According to PW91, MnVO2S2 (Pm) (at 8 GPa) has an electronic density of states near the Fermi level (within about 0.2 eV) of 0.435 states/eV per atom, a spin polarization P close to the Fermi level of 44.60 % and a largest atomic spin magnetic moment of 3.030 μ_B.
According to PBE, ZrCrCN (R3m, no. 160) (at a pressure of 5 GPa) has an electronic density of states near the Fermi level (within about 0.2 eV) of 0.510 states/eV per atom, an avg. Fermi velocity v_F of 3.210 10⁵ m/s, a spin polarization P close to the Fermi level of 51.90 % and a largest atomic spin magnetic moment of 2.297 μ_B.
According to WC, NbWSi (P-62m, no. 189) (remark: doubtful) has an electronic density of states near the Fermi level (within about 0.2 eV) of 0.365 states/eV per atom.
According to r2SCAN, PtCo2Al6 (Immm, no. 71) has an electronic density of states near the Fermi level (within about 0.2 eV) of 0.574 states/eV per atom.
According to LDA, a free-standing 2D crystal of ordered ReS1.5Se0.5 has an electronic density of states near the Fermi level (within about 0.2 eV) of 0.281 states/eV per atom.
At the PBEsol level, Ge3C (P-3m1) shows an electronic density of states near the Fermi level (within about 0.2 eV) of 0.286 states/eV per atom.
According to rSCAN, InAuO (Cmme, no. 67) (remark: doubtful) has an electronic density of states near the Fermi level (within about 0.2 eV) of 0.078 states/eV per atom.
At the PBEsol level, TiPtNi2Si4 (Pm, no. 6) (-0.75% strain applied along the [001] axis) shows an electronic density of states near the Fermi level (within about 0.2 eV) of 0.506 states/eV per atom, a strain energy of 0.339 meV atom⁻¹ and a tension-positive uniaxial stress of -0.985 GPa.
At the LDA level, NiCuAl6 (P-6m2, no. 187) (at a pressure of 12 GPa) shows an electronic density of states near the Fermi level (within about 0.2 eV) of 0.453 states/eV per atom.
At the PBE level, CrB-type CaSi shows an electronic density of states near the Fermi level (within about 0.2 eV) of 0.450 states/eV per atom and an avg. Fermi velocity v_F of 3.730 10⁵ m/s.
At the LDA level, NiAs-type MoN ((0001)-plane biaxial strain: +1.5%) shows an electronic density of states near the Fermi level (within about 0.2 eV) of 0.457 states/eV per atom and an avg. Fermi velocity v_F of 6.974 10⁵ m/s.
At the r2SCAN+rVV10 level, SbB3N4 (P-6m2, no. 187) shows an electronic density of states near the Fermi level (within about 0.2 eV) of 0.282 states/eV per atom.
At the PBE level, NaFeAs (P4/nmm, no. 129) (+2.4% biaxial (001) strain at constant perpendicular cell length) shows an electronic density of states near the Fermi level (within about 0.2 eV) of 0.481 states/eV per atom.
According to PBE+D3(BJ), TaWS4 (P-6m2) (-0.5% biaxial strain in the (0001) plane) has an electronic density of states near the Fermi level (within about 0.2 eV) of 0.387 states/eV per atom.
At the rev-vdW-DF2 level, ZrSnSe4 (P2/m, no. 10) (lattice fixed to that of TiSnSe4) shows an electronic density of states near the Fermi level (within about 0.2 eV) of 0.262 states/eV per atom.
At the LAK level, WSi (Cmmm, no. 65) shows an electronic density of states near the Fermi level (within about 0.2 eV) of 0.522 states/eV per atom and an avg. Fermi velocity v_F of 8.637 10⁵ m/s.